{"compound": "LaSc2Ga4", "space_group": "Immm", "system": "(100) surface, 10.2 Å film", "method": "vdW-DF2", "remark": "doubtful: it includes the strain energy of another functional's geometry", "surface energy [J/m²]": 1.01}
{"compound": "Ti2SnN(11-20)", "space_group": "R3m, No. 160", "system": "7.7 Å thick", "method": "DFT-PBEsol", "surface energy [J/m²]": 1.74}
{"compound": "V2MnPd6", "space_group": "C2/m", "system": "(100) surface, 8.1 Å film", "method": "DFT-r2SCAN", "surface energy [J/m²]": 1.92}
{"compound": "Nb5Ru3(110)", "space_group": "P4/mmm, No. 123", "system": "4.5 Å thick", "method": "DFT-PBEsol", "surface energy [J/m²]": 2.37}
{"compound": "ordered Cd0.2Zn0.8S0.6Te0.4(010)", "space_group": "Imm2, No. 44", "system": "6.1 Å thick", "method": "DFT-r2SCAN", "surface energy [J/m²]": 0.41}
{"compound": "Co2AgCu(11-20)", "space_group": "R3m, No. 160", "system": "5.2 Å thick", "method": "r2SCAN+rVV10", "remark": "doubtful: it includes the strain energy of another functional's geometry", "surface energy [J/m²]": 1.87}
{"compound": "Ta3W3Mo(11-20)", "space_group": "R3m, No. 160", "system": "11.3 Å thick", "method": "MACE-MPA-0 (machine-learned potential)", "surface energy [J/m²]": 2.94}
{"compound": "Ti2Ru3Ni2Al3(110)", "space_group": "P4mm, No. 99", "system": "4.3 Å thick", "method": "DFT-PBEsol", "surface energy [J/m²]": 2.30}